Calculations on ordered In₀.₅Al₀.₅N (Pna2₁) with AM05 yield a calculated smallest direct gap of 1.749 eV. As measured, In0.5Al0.5N (alloy, wurtzite, P63mc) has an optical gap of 2.56 eV (film, sputtered on sapphire, degenerate n-type 10^20-10^21 cm-3, Burstein-Moss shifted).
Calculations on a neutral Pt vacancy (next to 2 Mn, 8 Pt and 2 Y) in YMnPt6 (P4/mmm) (32-atom cell) with DFT-r2SCAN yield a density of electronic states g(E) within roughly 0.4 eV on either side of the Fermi level of 0.663 states/eV per atom, a spin polarisation in the vicinity of the Fermi level of 7.75 % and a maximum local spin moment of 4.113 μ_B.